Computed values

Compound  System  Functional  Remark  Result
isolated slab with 6 metal-atom layers built from bulk ferroelectric Pca21 Hf0.5Zr0.5O2 in the (001) orientation  polar axis along c, alternating Hf and Zr planes, 2 H2O adsorbed on each surface and 1 H⁺ transferred from the positive to the negative surface per 26 Å² cell  r2SCAN+rVV10  not checked against measurements  interlayer relaxation between cation layers 1 and 2 relative to the bulk (numbered from the positive polar surface) -0.3 %; interlayer relaxation between cation layers 2 and 3 relative to the bulk (numbered from the positive polar surface) -0.6 %; interlayer relaxation between cation layers 3 and 4 relative to the bulk (numbered from the positive polar surface) -0.3 %; interlayer relaxation between cation layers 4 and 5 relative to the bulk (numbered from the positive polar surface) 0.1 %; interlayer relaxation between cation layers 5 and 6 relative to the bulk (numbered from the positive polar surface) -0.6 %
ordinary near-interfacial Si–Si bond in a SiO2-on-Si0.75Ge0.25(001) stack (Si0.75Ge0.25 strained to a_∥ = a_Si)  1.6 Å into the Si0.75Ge0.25 from interface 1, total charge 0, reaction: among the atoms of Si-Si + H2O, a step that breaks Si-Si and O-H and forms Si-O, Si-H and Si-O  r2SCAN + harmonic transition-state theory  one path at one site in one model; a more direct path may be much lower; only H's modes are counted, with one too many at the saddle; no tunnelling; not checked against measurements  H/D KIE for the forward step at 125 °C 2.3; H/D KIE for the forward step at 400 °C 1.6; kinetic isotope effect on the reverse rate constant, k_H/k_D, at 125 °C 0.8; kinetic isotope effect on the reverse rate constant, k_H/k_D, at 400 °C 0.9
CO surface species on an MoSi2(112) slab (tetragonal, Si-terminated)  -  r2SCAN+rVV10//rev-vdW-DF2  the same calculation in rev-vdW-DF2 missed its lab check on binding energies  adsorption free energy in the harmonic approximation at 200 °C and 10 Pa 0.45 eV; adsorption free energy in the harmonic approximation at 300 °C and 10 Pa 0.69 eV; adsorption free energy in the harmonic approximation at 400 °C and 10 Pa 0.92 eV
c-[C(CHCH2)CHCHCHCHCH]* + O* → c-[C(CHCH)CHCHCHCHCH]* + OH* on Ru(0001)  -  rev-vdW-DF2  this method missed its lab check  reaction barrier referenced to the separately adsorbed reactants 1.52 eV